Simulation summary

GdTaO4(010) (P2/c, No. 13), t_film = 10.9 Å by DFT-PBEsol → mean distance to the nearest neighbour 1.961 Å, distance between the film's outermost nuclei 10.04 Å, shortest distance between two atoms 1.838 Å
Ba4SrZn5(101) (P4/mmm, No. 123), t_film = 11.6 Å by DFT-r2SCAN → mean distance to the nearest neighbour 3.282 Å, distance between the film's outermost nuclei 10.91 Å, shortest distance between two atoms 2.654 Å
LaCuIn2, (001) slab, slab thickness of about 11 Å, indexed in the ordered cell, In atoms nearest the surface replaced with Al by DFT-PBEsol → mean distance to the nearest neighbour 2.773 Å, height between the outermost atoms 9.572 Å, distance from a replaced site to the nearest atom of the rest of the film 2.652 Å
TaSn2S4Se2 (Cm, No. 8), freestanding sheet, thickness of 2 layers by rVV10 → mean distance to the nearest neighbour 2.550 Å, height between the outermost atoms 9.274 Å, mean spacing of the layers 5.966 Å
AgIn4(001) (I4/m, No. 87), t_film = 9.8 Å by DFT-r2SCAN → mean distance to the nearest neighbour 2.937 Å, distance between the film's outermost nuclei 7.710 Å, shortest distance between two atoms 2.898 Å
Ti5AlSb2(101) (I4/mcm, No. 140), t_film = 6.9 Å by DFT-r2SCAN → mean distance to the nearest neighbour 2.720 Å, distance between the film's outermost nuclei 5.738 Å, shortest distance between two atoms 2.658 Å
Ti2FeIr(110) (Fm-3m, No. 225), t_film = 8.5 Å by DFT-PBEsol → mean distance to the nearest neighbour 2.509 Å, distance between the film's outermost nuclei 6.520 Å, shortest distance between two atoms 2.373 Å
PdSeI2 (P-1), (010) surface, 6.3 Å film by DFT-PBEsol → mean distance to the nearest neighbour 2.539 Å, distance between the film's outermost nuclei 5.744 Å, shortest distance between two atoms 2.419 Å
In2BiTe(001) (Cmcm, No. 63), t_film = 9.2 Å by DFT-r2SCAN → mean distance to the nearest neighbour 2.948 Å, distance between the film's outermost nuclei 6.660 Å, shortest distance between two atoms 2.875 Å
Ta2AlO6(100) (P42/mnm, No. 136), t_film = 7.0 Å by DFT-r2SCAN → mean distance to the nearest neighbour 1.880 Å, distance between the film's outermost nuclei 6.618 Å, shortest distance between two atoms 1.781 Å
Y2Cu2O5(100) (C2/m, No. 12), t_film = 17.2 Å by DFT-r2SCAN → mean distance to the nearest neighbour 1.974 Å, distance between the film's outermost nuclei 15.64 Å, shortest distance between two atoms 1.864 Å
Mg2YAs2, (11-20) slab, slab thickness of about 11 Å, indexed in the ordered cell, Mg atoms nearest the surface replaced with In by DFT-PBEsol → mean distance to the nearest neighbour 2.703 Å, height between the outermost atoms 9.802 Å, distance from a replaced site to the nearest atom of the rest of the film 2.904 Å
Hf4CN(100) (I41md, No. 109), t_film = 7.5 Å by DFT-r2SCAN → mean distance to the nearest neighbour 2.204 Å, distance between the film's outermost nuclei 6.577 Å, shortest distance between two atoms 2.155 Å
orthorhombic LuFeO3(100), t_film = 11.0 Å by DFT-HSE06 → mean distance to the nearest neighbour 2.002 Å, distance between the film's outermost nuclei 9.991 Å, shortest distance between two atoms 1.878 Å
Nb4V2Mo3 (P-3m1), (10-10) surface, 11.6 Å film by DFT-r2SCAN → mean distance to the nearest neighbour 2.611 Å, distance between the film's outermost nuclei 10.20 Å, shortest distance between two atoms 2.443 Å
Rh8Ni(001) (I4/mmm, No. 139), t_film = 7.5 Å by DFT-r2SCAN → mean distance to the nearest neighbour 2.584 Å, distance between the film's outermost nuclei 5.586 Å, shortest distance between two atoms 2.535 Å
In4GaPAs4(010) (Cm, No. 8), t_film = 8.4 Å by DFT-HSE06 → mean distance to the nearest neighbour 2.521 Å, distance between the film's outermost nuclei 7.038 Å, shortest distance between two atoms 2.338 Å
BaSI (C2/m), (010) surface, 6.4 Å film by DFT-HSE06 → mean distance to the nearest neighbour 2.858 Å, distance between the film's outermost nuclei 4.264 Å, shortest distance between two atoms 2.099 Å
MnFe3PtPd(110) (Pmm2, No. 25), t_film = 4.3 Å by DFT-r2SCAN → mean distance to the nearest neighbour 2.515 Å, distance between the film's outermost nuclei 2.887 Å, shortest distance between two atoms 2.396 Å
Ca4La(11-20) (R-3m, No. 166), t_film = 3.8 Å by DFT-r2SCAN → mean distance to the nearest neighbour 3.791 Å, distance between the film's outermost nuclei 1.985 Å, shortest distance between two atoms 3.591 Å
Sc3Ga (Pm-3m), (111) surface, 10.0 Å film by DFT-r2SCAN → mean distance to the nearest neighbour 2.991 Å, distance between the film's outermost nuclei 7.709 Å, shortest distance between two atoms 2.924 Å
Ag3O4 (P21/c), (010) surface, 9.2 Å film by DFT-r2SCAN → mean distance to the nearest neighbour 2.012 Å, distance between the film's outermost nuclei 7.868 Å, shortest distance between two atoms 1.984 Å
ScGeO, (100) slab, slab thickness of about 7 Å, indexed in the ordered cell, Sc atoms nearest the surface replaced with La by DFT-PBEsol → mean distance to the nearest neighbour 2.228 Å, height between the outermost atoms 6.135 Å, distance from a replaced site to the nearest atom of the rest of the film 2.214 Å
NiCu(10-11) (R-3m, No. 166), t_film = 6.4 Å by DFT-r2SCAN → mean distance to the nearest neighbour 2.425 Å, distance between the film's outermost nuclei 5.732 Å, shortest distance between two atoms 2.386 Å
BaAuGa2(001) (Cmcm, No. 63), t_film = 7.2 Å by DFT-r2SCAN → mean distance to the nearest neighbour 2.769 Å, distance between the film's outermost nuclei 5.087 Å, shortest distance between two atoms 2.541 Å
SrTl, (110) slab, thickness ≈ 8 Å, Mg substituted for the outermost Sr by DFT-PBEsol → mean distance to the nearest neighbour 3.230 Å, height between the outermost atoms 5.443 Å, distance from a replaced site to the nearest atom of the rest of the film 3.076 Å
MgAuP(11-20) (P3m1, No. 156), t_film = 8.2 Å by DFT-PBEsol → mean distance to the nearest neighbour 2.429 Å, distance between the film's outermost nuclei 6.686 Å, shortest distance between two atoms 2.316 Å
TaCu5, (101) slab, ~10 Å thick ({301} of the parent tetragonal lattice), outermost Cu replaced by Rh by DFT-PBEsol → mean distance to the nearest neighbour 2.491 Å, height between the outermost atoms 10.14 Å, distance from a replaced site to the nearest atom of the rest of the film 2.469 Å
Fr2MgF4 (I4/mmm), (100) surface, 6.3 Å film by DFT-HSE06 → mean distance to the nearest neighbour 2.293 Å, distance between the film's outermost nuclei 4.325 Å, shortest distance between two atoms 1.931 Å
Y2PtTe(11-20) (R3m, No. 160), t_film = 6.2 Å by DFT-r2SCAN → mean distance to the nearest neighbour 2.816 Å, distance between the film's outermost nuclei 4.650 Å, shortest distance between two atoms 2.674 Å
Hf4AlP (P4/mcc), (101) surface, 4.1 Å film by DFT-r2SCAN → mean distance to the nearest neighbour 2.696 Å, distance between the film's outermost nuclei 2.619 Å, shortest distance between two atoms 2.633 Å
K3InBr4(100) (I4/mmm, No. 139), t_film = 13.1 Å by DFT-HSE06 → mean distance to the nearest neighbour 3.239 Å, distance between the film's outermost nuclei 10.16 Å, shortest distance between two atoms 3.066 Å